Calculated properties

Within r²SCAN, orthorhombic Bi1 Rb1 Sn1 [C2221] is found to have a mass density of 5.74 g cm⁻³, an energy above the lowest-energy combination of other phases of 7 meV/atom and a cohesive energy of 2.44 eV/atom.
Li4H [R-3m] was studied in r²SCAN, where its mass density equals 0.63 g cm⁻³, its energy above the lowest-energy combination of other phases equals 45 meV/atom, its cohesive energy equals 1.87 eV/atom and its N(E_F) equals 0.26 per eV per atom.
MoO3 [C2] was studied in r²SCAN+U, where its mass density equals 4.35 g cm⁻³ and its energy above the lowest-energy combination of other phases equals 16 meV/atom. Measurements on MoO3 (orthorhombic, Pnma) find a density of 4.69 g/cm³.
Within r²SCAN, hexagonal N3 Pt1 Zr4 [P63/mmc] is found to have a mass density of 8.97 g cm⁻³, an energy above the lowest-energy combination of other phases of 140 meV/atom, a cohesive energy of 6.98 eV/atom and a N(E_F) of 0.50 per eV per atom.
Within r²SCAN, orthorhombic B6 Li1 Si11 [Pmna] is found to have a mass density of 2.30 g cm⁻³, an energy above the lowest-energy combination of other phases of 59 meV/atom and a cohesive energy of 5.05 eV/atom.
Within r²SCAN, tetragonal Co1 Fe2 Rh1 [P4/mmm] is found to have a mass density of 9.05 g cm⁻³, an energy above the lowest-energy combination of other phases of 36 meV/atom, a cohesive energy of 5.07 eV/atom and a N(E_F) of 0.63 per eV per atom.
Within r²SCAN, monoclinic La1 Pt2 Sr7 [C2/m] is found to have a mass density of 4.12 g cm⁻³ and a cohesive energy of 3.27 eV/atom.
Within r²SCAN, orthorhombic As2 Cd1 Zn1 [Pca21] is found to have a mass density of 6.26 g cm⁻³, an energy above the lowest-energy combination of other phases of 49 meV/atom and a cohesive energy of 2.23 eV/atom.
Within r²SCAN, rock-salt BaS [Fm-3m] is found to have a mass density of 4.24 g cm⁻³, an energy above the lowest-energy combination of other phases of -330 meV/atom and a cohesive energy of 4.92 eV/atom. When BaS (Fm-3m) is measured, the density is 4.376 g/cm³ (cubic, 298 K) and the cohesive energy is 214.6 kcal/mol (rock salt).
Within r²SCAN, monoclinic Nb2 O6 Pb1 [C2/c] is found to have a mass density of 6.82 g cm⁻³, an energy above the lowest-energy combination of other phases of -15 meV/atom and a cohesive energy of 6.22 eV/atom. Experimentally, Nb2 O6 Pb1 (phase not stated) has a density of 6.6 g/cm³ (298 K).
Within r²SCAN, monoclinic Hf2 O6 Ti1 [C2/c] is found to have a mass density of 8.18 g cm⁻³ and an energy above the lowest-energy combination of other phases of 47 meV/atom.
hexagonal B1 Sc2 Sn3 Zr3 [P63/mcm] was studied in r²SCAN, where its mass density equals 6.57 g cm⁻³, its energy above the lowest-energy combination of other phases equals -4 meV/atom, its cohesive energy equals 5.34 eV/atom and its N(E_F) equals 0.55 per eV per atom.
Within r²SCAN, Fe3Co4Si [Im-3m] is found to have a mass density of 7.96 g cm⁻³, an energy above the lowest-energy combination of other phases of 23 meV/atom, a cohesive energy of 4.99 eV/atom and a N(E_F) of 0.29 per eV per atom.
Within r²SCAN, rhombohedral Ca1 Ga2 P4 Zn2 [R-3m] is found to have a mass density of 3.98 g cm⁻³, an energy above the lowest-energy combination of other phases of 114 meV/atom and a cohesive energy of 3.28 eV/atom.
Within r²SCAN, hexagonal C2 Mo1 Ti1 [P63/mmc] is found to have a mass density of 6.87 g cm⁻³, an energy above the lowest-energy combination of other phases of 10 meV/atom, a cohesive energy of 7.00 eV/atom and a N(E_F) of 0.18 per eV per atom.
Within r²SCAN, rhombohedral Al1 B2 Ga1 O6 [R-3] is found to have a mass density of 4.32 g cm⁻³, an energy above the lowest-energy combination of other phases of -1 meV/atom and a cohesive energy of 6.24 eV/atom.